DFT results

LaMnIrP2 [F222, No. 22]
functional: MACE-MPA-0 (machine-learned potential)
remark: without LO-TO splitting
highest zone-center phonon frequency: 323 cm⁻¹

NbW5Mo [Fmm2, No. 42]
functional: PET-MAD-S 1.6 (machine-learned potential)
remark: without LO-TO splitting
highest zone-center phonon frequency: 209 cm⁻¹

ScMg3AlO6 [R3m, No. 160]
functional: MACE-MPA-0 (machine-learned potential)
remark: without LO-TO splitting
highest zone-center phonon frequency: 680 cm⁻¹

CdSeO4 (cadmium selenate) [Pmn2_1, No. 31], keeping the CdSO4 lattice
functional: PBEsol
remark: without LO-TO splitting
highest zone-center phonon frequency: 880 cm⁻¹

Sn2Cd3Se2Te3 [R-3m, No. 166]
functional: PET-OMat-S (machine-learned potential)
remark: without LO-TO splitting
highest zone-center phonon frequency: 150 cm⁻¹

BeZn3Te3S [R3m, No. 160]
functional: PBEsol
remark: without LO-TO splitting
highest zone-center phonon frequency: 443 cm⁻¹

C18H8N4O2 [C2/m, No. 12], external pressure of 2 GPa
functional: MACE-MPA-0+D3(BJ) (machine-learned potential)
remark: without LO-TO splitting
highest zone-center phonon frequency: 3259 cm⁻¹

In3Au2P5 [P4/mmm, No. 123]
functional: PET-OMat-S (machine-learned potential)
remark: without LO-TO splitting
highest zone-center phonon frequency: 449 cm⁻¹

Nb3Pt2 [P6_3/mmc, No. 194]
functional: PBEsol
remark: without LO-TO splitting
highest zone-center phonon frequency: 219 cm⁻¹

BaAuP [I-4m2]
functional: PBEsol
remark: without LO-TO splitting
highest zone-center phonon frequency: 294 cm⁻¹

MgSc2Rh [P4/mmm, No. 123]
functional: LDA
remark: without LO-TO splitting
highest zone-center phonon frequency: 252 cm⁻¹

Ba3SiBr2 [Immm, No. 71]
functional: PET-MAD-S 1.6 (machine-learned potential)
remark: without LO-TO splitting
highest zone-center phonon frequency: 204 cm⁻¹

Ni6CoSi7 [P4/mmm, No. 123]
functional: MACE-MPA-0 (machine-learned potential)
remark: without LO-TO splitting
highest zone-center phonon frequency: 350 cm⁻¹

PbCuO2 [Cmmm]
functional: SevenNet-l3i5 (machine-learned potential)
remark: without LO-TO splitting
highest zone-center phonon frequency: 485 cm⁻¹

Co4Cu [R-3m, No. 166]
functional: MACE-MPA-0 (machine-learned potential)
remark: without LO-TO splitting
highest zone-center phonon frequency: 240 cm⁻¹

Ta2MoAl8Ni [P3m1, No. 156]
functional: PET-OMat-S (machine-learned potential)
remark: without LO-TO splitting
highest zone-center phonon frequency: 548 cm⁻¹